Calculations on KSnI₂Br (space group Amm2, No. 38) (at 6 GPa) with r²SCAN yield a volume per atom of 36.4 Å³ per atom.